Computed values

HSE06 + SOC predicts that holes in CuAuGa2S4 in I-4 has a thermopower S with 1e+18 carriers/cm³ at 300 K of 546 μV/K, a thermopower S with 1e+19 carriers/cm³ at 300 K of 354 μV/K, a thermopower S with 1e+20 carriers/cm³ at 300 K of 189 μV/K and a thermopower S with 1e+21 carriers/cm³ at 300 K of 80 μV/K.
r2SCAN + SOC predicts that conduction-band electrons in paraelectric lithium metaniobate has a thermopower S with 1e+18 carriers/cm³ at 300 K of -628 μV/K, a thermopower S with 1e+19 carriers/cm³ at 300 K of -431 μV/K, a thermopower S with 1e+20 carriers/cm³ at 300 K of -241 μV/K and a thermopower S with 1e+21 carriers/cm³ at 300 K of -87 μV/K.
r2SCAN + SOC gives holes in kiddcreekite (Cu6SnWS8) (remark: The undoped crystal's own electrons and holes change the coefficient by 10 μV/K or more up to 10¹⁸ per cm³ at 600 K and up to 10¹⁹ at 900 K, and the second set's often at heavier doping and lower temperature too. Those values hang on the gap, and on giving electrons and holes the same relaxation time. r2SCAN usually makes a gap too narrow. HSE06 gives these bands a gap of 1.60 eV) a thermopower S with 1e+18 carriers/cm³ at 300 K of 623 μV/K, a thermopower S with 1e+19 carriers/cm³ at 300 K of 426 μV/K, a thermopower S with 1e+20 carriers/cm³ at 300 K of 240 μV/K and a thermopower S with 1e+21 carriers/cm³ at 300 K of 86 μV/K.
HSE06 + SOC predicts that conduction-band electrons in rhombohedral BiSc3(BO3)4 in R32, no. 155 has a thermopower S with 1e+18 carriers/cm³ at 300 K of -669 μV/K, a thermopower S with 1e+19 carriers/cm³ at 300 K of -472 μV/K, a thermopower S with 1e+20 carriers/cm³ at 300 K of -280 μV/K and a thermopower S with 1e+21 carriers/cm³ at 300 K of -118 μV/K.
HSE06 + SOC predicts that holes in orthorhombic ScAsS3 in Pnma, no. 62 has a thermopower S with 1e+18 carriers/cm³ at 300 K of 588 μV/K, a thermopower S with 1e+19 carriers/cm³ at 300 K of 391 μV/K, a thermopower S with 1e+20 carriers/cm³ at 300 K of 205 μV/K and a thermopower S with 1e+21 carriers/cm³ at 300 K of 43 μV/K.
r2SCAN + SOC predicts that holes in CaC2-type strontium acetylide has a thermopower S with 1e+18 carriers/cm³ at 300 K of 701 μV/K, a thermopower S with 1e+19 carriers/cm³ at 300 K of 503 μV/K, a thermopower S with 1e+20 carriers/cm³ at 300 K of 307 μV/K and a thermopower S with 1e+21 carriers/cm³ at 300 K of 132 μV/K.
HSE06 + SOC predicts that conduction-band electrons in rhombohedral Ba2LaSbO6 in R-3, no. 148 has a thermopower S with 1e+18 carriers/cm³ at 300 K of -451 μV/K, a thermopower S with 1e+19 carriers/cm³ at 300 K of -269 μV/K, a thermopower S with 1e+20 carriers/cm³ at 300 K of -137 μV/K and a thermopower S with 1e+21 carriers/cm³ at 300 K of -43 μV/K.
r2SCAN + SOC gives holes in monoclinic LaY15O24 in C2, no. 5 (remark: The holes are so heavy that they may hop rather than move in bands, which the calculation assumes) a thermopower S with 1e+18 carriers/cm³ at 300 K of 730 μV/K, a thermopower S with 1e+19 carriers/cm³ at 300 K of 532 μV/K, a thermopower S with 1e+20 carriers/cm³ at 300 K of 334 μV/K and a thermopower S with 1e+21 carriers/cm³ at 300 K of 142 μV/K.
r2SCAN + SOC gives electrons in BaLaCuO3 in Cmcm a thermopower S with 1e+18 carriers/cm³ at 300 K of -623 μV/K, a thermopower S with 1e+19 carriers/cm³ at 300 K of -425 μV/K, a thermopower S with 1e+20 carriers/cm³ at 300 K of -226 μV/K and a thermopower S with 1e+21 carriers/cm³ at 300 K of -56 μV/K.
HSE06 + SOC predicts that conduction-band electrons in orthorhombic TeSO4 in Ima2, no. 46 has a thermopower S with 1e+18 carriers/cm³ at 300 K of -620 μV/K, a thermopower S with 1e+19 carriers/cm³ at 300 K of -422 μV/K, a thermopower S with 1e+20 carriers/cm³ at 300 K of -226 μV/K and a thermopower S with 1e+21 carriers/cm³ at 300 K of -61 μV/K.
HSE06 + SOC predicts that conduction-band electrons in double perovskite Ca2LuNbO6 has a thermopower S with 1e+18 carriers/cm³ at 300 K of -516 μV/K, a thermopower S with 1e+19 carriers/cm³ at 300 K of -322 μV/K, a thermopower S with 1e+20 carriers/cm³ at 300 K of -168 μV/K and a thermopower S with 1e+21 carriers/cm³ at 300 K of -104 μV/K.
r2SCAN + SOC predicts that holes in tetragonal gallium(II) oxide in P41212, no. 92 (remark: The holes are so heavy that they may hop rather than move in bands, which the calculation assumes) has a thermopower S with 1e+18 carriers/cm³ at 300 K of 824 μV/K, a thermopower S with 1e+19 carriers/cm³ at 300 K of 626 μV/K, a thermopower S with 1e+20 carriers/cm³ at 300 K of 427 μV/K and a thermopower S with 1e+21 carriers/cm³ at 300 K of 226 μV/K.